Q: What does rev-vdW-DF2 give for the band of the bend of NH bonded to Hf and Si (one mode per cell) at the reacting site after the step N-H* + HfCl4 → N-HfCl3* + HCl on NH2-terminated α-cristobalite SiO2(101) (4.9 NH2/nm²) (1.6 nm² cell) (remark: such values missed their lab check in r2SCAN+rVV10; one of several forms of this termination; the product may have lower forms)?
A: The vibrational frequency in the harmonic approximation is 1091 cm⁻¹.

Q: What does r²SCAN give for a defect pair of an indium atom occupying a hafnium lattice site and a nitrogen atom occupying an oxygen lattice site (In_Hf–N_O) in monoclinic HfO2 [P2_1/c, monoclinic] (charge +4, at a 3-fold site of O, C1 symmetry, local vibrational mode: the 2nd highest of 3, mainly a stretch of O-N) (remark: its lab check passed, but had no case like this; the structure may be metastable in r2SCAN)?
A: The vibrational frequency in the harmonic approximation is 1173 cm⁻¹, the harmonic wavenumber after ¹⁴N → ¹⁵N isotopic substitution at the defect N atom is 1148 cm⁻¹ and the harmonic LVM frequency with one ¹⁶O located 1.29 Å from the defect N replaced by ¹⁸O is 1151 cm⁻¹.

Q: What does PBEsol give for the band of the rock of SiH2 bonded to two Si (one mode per cell) at the reacting site before the step Cl* + H* → HCl(g) (with both atoms from the first of two neighbouring top atoms that aren't dimerised (SiH-Cl and SiH-H); each site atom also has an outer H) on Si(001)-(2×1) surface terminated with hydrogen except at the reaction site (2.4 nm² cell) (remark: less sure, as it couples to atoms that were held)?
A: The vibrational frequency in the harmonic approximation is 364 cm⁻¹.

Task: estimate the rev-vdW-DF2 result for the band of the wag of NH2 bonded to two Si (mixed with the twist of NH2 bonded to two Si; one mode per cell) at the reacting site after the step N-H* + MoCl5 → N-MoCl4* + HCl on NH2/NH-terminated β-Si3N4(0001) (6.0 NH2 nm⁻², 6.0 NH nm⁻²) (1.5 nm² cell) (remark: such values missed their lab check in r2SCAN+rVV10; the product may have lower forms).
Answer: vibrational frequency in the harmonic approximation 1231 cm⁻¹

Q: What does PBEsol give for the band of the Si-Si stretch of SiH2 bonded to two Si (mixed with the motion of the slab's own bonds; Si-Si stretch of SiH2 bonded to Si; one mode per cell) at the reacting site after the step Si2H6(g) → Si2H5* + H* (at the two atoms of one dimer (bare Si and bare Si)) on clean Si0.75Ge0.25(001)-2×1 (2.4 nm² cell) (remark: the product may have lower forms)?
A: The vibrational frequency in the harmonic approximation is 447 cm⁻¹.